DFT results

Compound, Space group, Theory, Result
Ti2Ni2SnSb, I-42d, r2SCAN, interband ε2 (0.5 eV) 3.2; interband ε2 (0.75 eV) 3.1; interband ε2 (1 eV) 2.2; interband ε2 (1.25 eV) 2.3; interband ε2 (1.5 eV) 12; interband ε2 (2 eV) 21
Ba₃In₈Ge₃, Immm, r2SCAN, interband ε2 (0.5 eV) 98; interband ε2 (0.75 eV) 65; interband ε2 (1 eV) 47; interband ε2 (1.25 eV) 36; interband ε2 (1.5 eV) 31; interband ε2 (2 eV) 24
YNbPt6, P4/mmm, r2SCAN, interband ε2 (0.5 eV) 20; interband ε2 (0.75 eV) 22; interband ε2 (1 eV) 31; interband ε2 (1.25 eV) 32; interband ε2 (1.5 eV) 32; interband ε2 (2 eV) 35
CaSnGe, Cmcm, r2SCAN, interband ε2 (3 eV) 11; interband ε2 (5 eV) 5.9
Sr₂PtZn, P2₁/m, r2SCAN, interband ε2 (3 eV) 5.7; interband ε2 (5 eV) 2.8
Mg₄Au₂Zn, R3̄m, r2SCAN, interband ε2 (3 eV) 4.6; interband ε2 (5 eV) 3.3
MgIr₂Sn, P4/mmm, r2SCAN, interband ε2 (0.5 eV) 34; interband ε2 (0.75 eV) 32; interband ε2 (1 eV) 31; interband ε2 (1.25 eV) 25; interband ε2 (1.5 eV) 22; interband ε2 (2 eV) 16
TbCu₄Al₈, I4/mmm, r2SCAN, interband ε2 (0.5 eV) 78; interband ε2 (0.75 eV) 76; interband ε2 (1 eV) 51; interband ε2 (1.25 eV) 49; interband ε2 (1.5 eV) 39; interband ε2 (2 eV) 33
BaCu3S3, R-3, r2SCAN, interband ε2 (0.5 eV) 17; interband ε2 (0.75 eV) 6.1; interband ε2 (1 eV) 2.1; interband ε2 (1.25 eV) 0.29; interband ε2 (1.5 eV) 0.17; interband ε2 (2 eV) 0.91
CaYPd₂Ga₂, P3̄m1, r2SCAN, interband ε2 (0.5 eV) 67; interband ε2 (0.75 eV) 28; interband ε2 (1 eV) 28; interband ε2 (1.25 eV) 20; interband ε2 (1.5 eV) 10; interband ε2 (2 eV) 6.2
MgRh₆In₅, Cmmm, r2SCAN, interband ε2 (3 eV) 11; interband ε2 (5 eV) 9.3
ordered YTe₀.₅S₀.₅, R3m, r2SCAN+rVV10, interband ε2 (0.5 eV) 43; interband ε2 (0.75 eV) 48; interband ε2 (1 eV) 30; interband ε2 (1.25 eV) 20; interband ε2 (1.5 eV) 15; interband ε2 (2 eV) 13
Zr₆Rh₂N, C2/m, r2SCAN, interband ε2 (3 eV) 13; interband ε2 (5 eV) 10
Nb₄Rh₅Zn, P4/mmm, r2SCAN, interband ε2 (0.5 eV) 78; interband ε2 (0.75 eV) 35; interband ε2 (1 eV) 23; interband ε2 (1.25 eV) 18; interband ε2 (1.5 eV) 22; interband ε2 (2 eV) 33
CeZn₁₁, I4₁/amd, r2SCAN, interband ε2 (0.5 eV) 79; interband ε2 (0.75 eV) 53; interband ε2 (1 eV) 39; interband ε2 (1.25 eV) 42; interband ε2 (1.5 eV) 49; interband ε2 (2 eV) 36
LaPt₃P, I4mm, r2SCAN, interband ε2 (3 eV) 13; interband ε2 (5 eV) 7.4
Co3Cu2Ga8, Cmmm, r2SCAN, interband ε2 (0.5 eV) 69; interband ε2 (0.75 eV) 42; interband ε2 (1 eV) 32; interband ε2 (1.25 eV) 29; interband ε2 (1.5 eV) 20; interband ε2 (2 eV) 16
Hf₂Pd₂In, P4/mbm, r2SCAN, interband ε2 (0.5 eV) 33; interband ε2 (0.75 eV) 35; interband ε2 (1 eV) 26; interband ε2 (1.25 eV) 31; interband ε2 (1.5 eV) 30; interband ε2 (2 eV) 18
LaZrSe₃, Cmcm, r2SCAN+rVV10, interband ε2 (3 eV) 9.8; interband ε2 (5 eV) 8.8
ZrFe₄B₄, P4₂/nmc, r2SCAN, interband ε2 (0.5 eV) 57; interband ε2 (0.75 eV) 42; interband ε2 (1 eV) 42; interband ε2 (1.25 eV) 33; interband ε2 (1.5 eV) 32; interband ε2 (2 eV) 25
Mg3Cu7Si4, C2/m, r2SCAN, interband ε2 (0.5 eV) 52; interband ε2 (0.75 eV) 41; interband ε2 (1 eV) 33; interband ε2 (1.25 eV) 30; interband ε2 (1.5 eV) 27; interband ε2 (2 eV) 21
SrAu₃Sn, I4mm, r2SCAN, interband ε2 (0.5 eV) 42; interband ε2 (0.75 eV) 36; interband ε2 (1 eV) 32; interband ε2 (1.25 eV) 28; interband ε2 (1.5 eV) 41; interband ε2 (2 eV) 20
SrCu3S3, P63/m, r2SCAN, interband ε2 (3 eV) 0.81; interband ε2 (5 eV) 7.8
Hf₂FeNi, P4/mmm, r2SCAN, interband ε2 (0.5 eV) 45; interband ε2 (0.75 eV) 24; interband ε2 (1 eV) 22; interband ε2 (1.25 eV) 21; interband ε2 (1.5 eV) 16; interband ε2 (2 eV) 15
ScMo₂Al, P4mm, r2SCAN, interband ε2 (3 eV) 20; interband ε2 (5 eV) 13
MgPd5S, P4/mmm, r2SCAN, interband ε2 (3 eV) 12; interband ε2 (5 eV) 5.4
BaMg2Si2, P4/nmm, r2SCAN, interband ε2 (0.5 eV) 22; interband ε2 (0.75 eV) 5.9; interband ε2 (1 eV) 5.9; interband ε2 (1.25 eV) 7.7; interband ε2 (1.5 eV) 11; interband ε2 (2 eV) 15
Mn₂SiB₂, Cmmm, r2SCAN, interband ε2 (3 eV) 12; interband ε2 (5 eV) 9.7
LaAuGa3, I4mm, r2SCAN, interband ε2 (0.5 eV) 35; interband ε2 (0.75 eV) 71; interband ε2 (1 eV) 36; interband ε2 (1.25 eV) 35; interband ε2 (1.5 eV) 32; interband ε2 (2 eV) 25
BaBiAs, C2/m, r2SCAN+rVV10, interband ε2 (3 eV) 11; interband ε2 (5 eV) 7.4
Sc₂Mg₂Ag₃, R3̄m, r2SCAN, interband ε2 (0.5 eV) 78; interband ε2 (0.75 eV) 56; interband ε2 (1 eV) 46; interband ε2 (1.25 eV) 28; interband ε2 (1.5 eV) 17; interband ε2 (2 eV) 13
HfZrIr6, P4/mmm, r2SCAN, interband ε2 (3 eV) 24; interband ε2 (5 eV) 15